DFT results

La3CoAg2 (#65) by DFT (r2SCAN) -> La 5d PDOS at EF (states/eV/La atom) 0.94, La 4f PDOS at EF (states/eV/La atom) 0.094, Co 3d PDOS at EF (states/eV/Co atom) 0.35, Ag 4d PDOS at EF (states/eV/Ag atom) 0.034
Zr3AgGa3 (#12) by DFT (r2SCAN) -> Zr 4d PDOS at EF (states/eV/Zr atom) 1.02, Ag 4d PDOS at EF (states/eV/Ag atom) 0.096, Ga 4s PDOS at EF (states/eV/Ga atom) 0.008, Ga 4p PDOS at EF (states/eV/Ga atom) 0.17
CsNa2Ge17 (Fd-3m) by DFT (r2SCAN) -> Ge 4s PDOS at EF (states/eV/Ge atom) 0.099, Ge 4p PDOS at EF (states/eV/Ge atom) 0.21
CoNi2Pd (#123) by DFT (r2SCAN) -> Co 3d PDOS at EF (states/eV/Co atom) 0.83, Ni 3d PDOS at EF (states/eV/Ni atom) 0.91, Pd 4d PDOS at EF (states/eV/Pd atom) 0.51
MgRuB2 (#62) by DFT (r2SCAN) -> Ru 4d PDOS at EF (states/eV/Ru atom) 0.44, B 2p PDOS at EF (states/eV/B atom) 0.19
SrLaIn (#156) by DFT (r2SCAN) -> Sr 4d PDOS at EF (states/eV/Sr atom) 0.10, La 5d PDOS at EF (states/eV/La atom) 0.18, La 4f PDOS at EF (states/eV/La atom) 0.033, In 5s PDOS at EF (states/eV/In atom) 0.008, In 5p PDOS at EF (states/eV/In atom) 0.24
Y2AgZn16 (#160) by DFT (r2SCAN) -> Y 4d PDOS at EF (states/eV/Y atom) 0.88, Ag 4d PDOS at EF (states/eV/Ag atom) 0.034, Zn 3d PDOS at EF (states/eV/Zn atom) 0.006
AcPdSb (#194) by r²SCAN+rVV10 -> Ac 6d PDOS at EF (states/eV/Ac atom) 0.24, Ac 5f PDOS at EF (states/eV/Ac atom) 0.016, Pd 4d PDOS at EF (states/eV/Pd atom) 0.028, Sb 5s PDOS at EF (states/eV/Sb atom) 0.002, Sb 5p PDOS at EF (states/eV/Sb atom) 0.049